A vacancy of Al next to a vacancy of O in rhombohedral LaAlO3 [R-3c] (charge -1, atom: O with 1 Al at 1.83 Å and 4 La at 2.39 to 2.76 Å, 2.0 Å from the defect) was studied in r2SCAN, where its ground-state partial charge on oxygen from Bader analysis equals -1.45 e and its Δq_Bader(O) relative to the pristine bulk equals 0.10 e.

Within RPBE, the Σ41 (443)[1-10] symmetric tilt grain boundary in bcc Mo (remark: not checked against measurements) is found to have a work of separation of 3.79 J m-2.

A surface Ti atom (bonded to 8 Si, and to O of the adsorbate; level with the adsorbate-free surface's top heavy atom) beside intact adsorbed iPrOH on bare C54-TiSi2(001) (coverage 0.64 per nm²) was studied in r²SCAN on r²SCAN+rVV10 geometries (remark: the thin slab distorts; the surface is metastable, as it has a lower form), where its Bader effective charge of titanium in the ground state equals 1.34 e and its Bader charge of Ti with the core hole (hole charge included) equals 0.94 e.

An F atom (in F5Mo; bonded to Mo, and to Al of the surface; F-Mo 2.06 Å, F-surface Al 1.84 Å) of reacted MoF6 (split into F5Mo (on Al and Ru) and F (on Al and Ru)) on pristine RuAl(110) (adsorbed at a surface density of 1.00 × 10¹⁴ per cm²) was studied in r²SCAN ΔSCF on r²SCAN+rVV10 geometries (remark: its lab check passed, but had no case like this; other products may be lower), where its F 1s BE (vs. EF, one-point calibration to experiment) equals 685.06 eV.

atomic F adsorbed on bare α-quartz SiO2(0001), closed by siloxane bridges (adsorbate surface density 0.70 × 10¹⁸ m⁻²) was studied in r²SCAN+rVV10 (remark: a bond of the surface opens), where its E_def,surf equals 5.92 eV, its E_int between the deformed adsorbate and surface equals -8.03 eV, its nonlocal dispersion contribution to the adsorption energy equals 0.00 eV, its ΔZPE of adsorption equals 0.07 eV and its highest-frequency harmonic mode of the adsorbate equals 981 cm^-1.

Within r²SCAN-D4/SMD//B3LYP-D4 with 12 explicit outer waters, the aqueous equilibrium [Sc(H2O)7]³⁺ + NH3 ⇌ [Sc(NH3)(H2O)7]³⁺ (remark: the same calculation in ωB97M-V/SMD missed its lab check; the method's mean absolute error on like measurements is 1.9 log units) is found to have a log stability constant (log₁₀ K) at 25 °C of 1.4.

Within r²SCAN on r²SCAN+rVV10 geometries, a Cl atom (in Cl3Zr; bonded to Zr, and to Hf of the surface; Cl-Zr 2.53 Å, Cl-surface Hf 2.69 Å) of the adsorbed product of the step O-H* + ZrCl4 → O-ZrCl3* + HCl on surface-hydroxylated m-HfO2(-111) (2.3 OH_t and 2.3 OH_br per nm²) (adsorbed at a surface density of 0.76 × 10¹⁴ per cm²) (remark: the product may have lower forms) is found to have a Bader effective charge of chlorine in the ground state of -0.67 e, a Bader charge of Cl with the core hole (hole charge included) of 0.04 e and a Bader electrons gained by the adsorbate upon core-hole creation (overestimates the charge transfer) of 0.24.

Within ωB97M-V without VV10//ωB97X-D3(BJ), gaseous GaCpMe2 (name: (cyclopentadienyl)dimethylgallium) is found to have a dipole moment of 1.01 D.

TiO2:Zn (anatase, 1 Zn_Ti and 1 Zn_int in 8 formula units) (most stable of the configurations tested, unstressed, P1 space group, axes in the ideal anatase setting with a ≤ b) was studied in PBEsol (remark: the same calculation in r2SCAN+rVV10 missed its lab check; the cell is polar, so this may be a frozen ferroelectric's response), where its polar soft-mode frequency ωSM along a equals 139 cm^-1, its polar soft-mode frequency ωSM along b equals 189 cm^-1, its soft-mode wavenumber along c equals 250 cm^-1, its relative contribution of the soft mode to the lattice dielectric constant along a equals 0.10, its soft-mode dielectric strength normalised to the sum over all polar phonons (E ∥ b) equals 0.10 and its relative contribution of the soft mode to the lattice dielectric constant along c equals 0.11.

The reaction PH3(g) + H* → PH2* + H2(g) (exchange with a surface group; the two bonds swap partners) at a surface Si atom on H-terminated Si(001)-(2×1) (2.36 nm² surface cell) was studied in RPBE//r²SCAN+rVV10 (remark: not checked against measurements), where its energy of adsorption before reaction, with negative values for bound states equals 0.21 eV, its energy of reaction between isolated reactants and isolated products equals -0.05 eV, its reaction energy ΔE, separated reactants → adsorbed products (before desorption) equals -0.03 eV and its ΔE_des of the gaseous product equals -0.02 eV.

the gas-phase dissociation SiMe2(iBu)⁺ → SiMe(iBu) + CH3⁺ was studied in ωB97M-V//ωB97X-D3(BJ) (remark: not checked against measurements), where its D(0 K) equals 6.52 eV.

Within scalar-relativistic ωB97M-V, an isolated pair of neutral He and Tl atoms (lowest electronic state found, relative to the separate atoms) (remark: not checked against measurements; lacks spin-orbit coupling, which matters here) is found to have a potential energy of interaction with the atoms 0.6 Å apart of 163.6 eV, a potential energy of interaction with the atoms 0.7 Å apart of 100.1 eV, a potential energy of interaction with the atoms 0.8 Å apart of 63.70 eV, a potential energy of interaction with the atoms 0.9 Å apart of 41.45 eV, a potential energy of interaction with the atoms 1 Å apart of 27.33 eV and a potential energy of interaction with the atoms 1.1 Å apart of 18.24 eV.

Within ωB97M-V without VV10//ωB97X-D3(BJ), gaseous BrF5 (name: bromine pentafluoride) (remark: not checked against measurements) is found to have an isotropic static electronic polarizability of 5.83 Å³.

Within ωB97M-V//ωB97X-D3(BJ), bond cleavage in gaseous SiF2BrI⁻ yielding SiF2I⁻ and a neutral Br atom (remark: not checked against measurements) is found to have a D(0 K) of 2.13 eV.

V5SiB2 T2 phase (relaxed using the r2SCAN functional) was studied in HSE06 + Boltzmann transport with a constant mean free path (remark: the same calculation in r2SCAN missed its lab check), where its single-band carrier concentration at 295 K from the absolute value of the mean RH equals 1.36 ×10²² cm⁻³ and its Hall mobility at 295 K divided by the mean free path in nm equals 2.76 cm2/V·s.

an adatom of N on free-standing monolayer 2H-WS2 was studied in HSE06 (remark: the same atoms are lower as another defect; such values missed their lab check), where its (+/0) thermodynamic transition level above the valence band edge equals 0.34 eV, its (+/0) thermodynamic transition level below the conduction band edge equals 2.03 eV, its (+1/0) transition level referenced to vacuum equals -5.78 eV, its (0/-) thermodynamic transition level above the valence band edge equals 1.62 eV, its (0/-) thermodynamic transition level below the conduction band edge equals 0.74 eV and its (0/-1) transition level referenced to vacuum equals -4.49 eV.